Compound	Symmetry	Case	Method	Result
Ta2ZrNbN4	Pmm2	-	PBEsol+DMFT	long-time d-shell moment in the paramagnet (maximum over sites) 0.054 μ_B; max. instantaneous d moment 1.576 μ_B; ratio of the quasiparticle effective mass to the band mass 1.018
A15 Nb3Pt	Pm-3n	-	PBEsol+DMFT	long-time d-shell moment in the paramagnet (maximum over sites) 0.149 μ_B; max. instantaneous d moment 1.737 μ_B; ratio of the quasiparticle effective mass to the band mass 1.126
Ti2BTe	R-3m	using the Hf2BTe cell parameters	PBEsol+DMFT	long-time d-shell moment in the paramagnet (maximum over sites) 0.158 μ_B; max. instantaneous d moment 1.586 μ_B; ratio of the quasiparticle effective mass to the band mass 1.185
GaTi3	P63/mmc	using the Ti3Sn cell parameters	PBEsol+DMFT	long-time d-shell moment in the paramagnet (maximum over sites) 0.215 μ_B; max. instantaneous d moment 1.679 μ_B; ratio of the quasiparticle effective mass to the band mass 1.281
CrB-type niobium monoboride	Cmcm	-	PBEsol+DMFT	long-time d-shell moment in the paramagnet (maximum over sites) 0.000 μ_B; max. instantaneous d moment 1.683 μ_B; ratio of the quasiparticle effective mass to the band mass 1.067
TaRhPtMn	I-4m2	-	PBEsol+DMFT	long-time d-shell moment in the paramagnet (maximum over sites) 3.060 μ_B; max. instantaneous d moment 3.335 μ_B
manganese aluminum boride MAB phase	-	+1% isotropic strain within the (001) plane	PBEsol+DMFT	long-time d-shell moment in the paramagnet (maximum over sites) 0.495 μ_B; max. instantaneous d moment 1.879 μ_B; ratio of the quasiparticle effective mass to the band mass 1.646
NbV2Zr3N6	P3m1	-	PBEsol+DMFT	long-time d-shell moment in the paramagnet (maximum over sites) 1.930 μ_B; max. instantaneous d moment 2.423 μ_B